DFT-LDA run on rock-salt MgO with 1 Be for Mg in 16 formula units, (111) film at +2% biaxial strain, space group Cm, pseudocubic axes a ≤ b ≤ c (remark: not checked against measurements; includes local shifts around the defects) finished: mean polar displacement of Mg along a = 0.018 Å, mean polar displacement of Mg along b = 0.019 Å, mean polar displacement of Mg along c = 0.019 Å, ionic polarization from formal charges = 12.1 μC/cm²